Calculated properties

compound & space group & system & functional & result \\
\hline
LaBrI2 & P21/m & (001) surface, 22.5 Å film & r²SCAN & valence band maximum below the vacuum level 6.8 eV \\
Ga$_2$VZr$_6$ & - & (10-10) film, thickness: approx. 13 Å, indexing: ordered cell, substitution: In for outermost Ga & HSE06 & work function Φ 3.8 eV \\
Rh$_3$Zn$_2$Zr & P-3m1 & (10-10)-oriented surface, 7.5 Å thick film & PBEsol & calculated E$_g$ 0.0 eV \\
In$_7$P$_5$Sb$_2$ & Cm & substitutional Zn impurity at the In site (Zn$_{\mathrm{In}}$) (site 6 of 7), 1-in-21 replacement & HISS & calculated widest band gap in the vicinity of the Fermi level 0.219 eV; calculated energy gap between occupied and unoccupied states 0.000 eV \\
MgYGe & I4/mmm & (001) surface, 7.6 Å film & AM05 & density of states N(E) averaged over approximately E$_F$ ± 0.2 eV 0.204 states/eV per atom \\
LaZnAs2 & - & (100) film, about 8 Å thick (on the ordered crystal's own axes), with Ag for the outermost Zn & vdW-DF-cx & work function Φ 3.8 eV \\
Pt$_4$Sc$_2$Zn$_3$ & C2/m & - & PET-OMat-S (machine-learned potential) & cell volume per atom 16 A^3/atom \\
GaS$_2$SbTe & Cc & (010)-oriented surface, 18.6 Å thick film & r²SCAN & conduction band minimum below the vacuum level 4.3 eV \\